First-principles data

Task: estimate the r²SCAN result for V4Mo3Cr2 (C2/m, #12).
Answer: states at the Fermi level per eV per atom of its element (V 3d) 0.76, states at the Fermi level per eV per atom of its element (Mo 4d) 0.33 and states at the Fermi level per eV per atom of its element (Cr 3d) 0.52

Task: estimate the r²SCAN result for GdTiSbO6 (P312, #149).
Answer: electron effective mass 1.20 electron masses

Q: What does r²SCAN give for LaNi9Zn2 (P4/mbm, #127)?
A: The states at the Fermi level per eV per atom of its element (La 5d) is 0.34, the states at the Fermi level per eV per atom of its element (La 4f) is 0.060, the states at the Fermi level per eV per atom of its element (Ni 3d) is 0.95 and the states at the Fermi level per eV per atom of its element (Zn 3d) is 0.009.

Task: estimate the r²SCAN+rVV10 result for Ba5Te4I (Immm, #71).
Answer: reflectance (450 nm) 20 %, reflectance (550 nm) 15 %, reflectance (633 nm) 12 % and reflectance (650 nm) 11 %

Q: What does r²SCAN give for Y2NiRh3As4 (P-4m2, #115)?
A: The plasma frequency is 3.36 eV, the rms Fermi velocity is 3.56 ×10⁵ m/s, the resistivity times mean free path is 18.0 ×10⁻¹⁶ Ω m², the lowest plasma frequency is 2.28 eV, the highest plasma frequency is 3.78 eV and the resistivity times mean free path along best axis is 14.7 ×10⁻¹⁶ Ω m².

Task: estimate the r²SCAN result for alpha-BaCu4S3.
Answer: formation energy -0.79 eV per atom

Task: estimate the r²SCAN result for Ta2MoGa (P4/mmm, #123).
Answer: electrons per atom (filled shells, Ga 4p) 2.4 and band centre from the Fermi level (filled shells, Ga 4p) -3.39 eV

Task: estimate the r²SCAN result for Zr2CuAl (P4/mmm, #123).
Answer: quadrupole coupling size (Cu) 2.26 MHz, highest NQR line (Cu) 1.13 MHz, field gradient Vzz (Al) -2.34 ×10²¹ V/m², field gradient's asymmetry (Al) 0.00, quadrupole coupling size (Al) 8.29 MHz and highest NQR line (Al) 2.49 MHz

Task: estimate the r²SCAN result for Na2PdH2F8 (C2/m).
Answer: nearest neighbours (H–F) 0.96 Å, nearest neighbours (Pd–F) 1.92 Å and nearest neighbours (Na–F) 2.34 Å

Q: What does r²SCAN give for Mg3Pd4In (I4/mmm)?
A: The shear modulus is 28.8 GPa, the Young's modulus is 79.6 GPa, the Poisson ratio is 0.38, the density is 7.88 g/cm³, the hydrostatic bulk modulus is 112 GPa and the universal anisotropy index is 8.6.

Q: What does r²SCAN give for Tl6MoO12 (R-3, #148)?
A: The mean Bader basin volume (Tl) is 15.8 Å³, the mean Bader basin volume (Mo) is 8.6 Å³ and the mean Bader basin volume (O) is 12.9 Å³.

Task: estimate the r²SCAN+U result for MnRh2TeO8 (P2/m, #10).
Answer: nearest neighbours (Mn–O) 1.93 Å, nearest neighbours (Te–O) 1.93 Å and nearest neighbours (Rh–O) 1.98 Å